Simulation summary

Task: estimate the r2SCAN meta-GGA result for the (001) surface of Nb4FeP (space group P4/nbm).
Answer: surface energy 2.39 J/m²

Task: estimate the r2SCAN meta-GGA result for the (010) surface of Ti3Ru (space group Immm).
Answer: work function 4.49 eV